First-principles data

Within r²SCANh, Gd₂CuO₄ (space group I4/mmm) (remark: in its own antiferromagnetic order) is found to have a net moment of 0.00 μB/atom.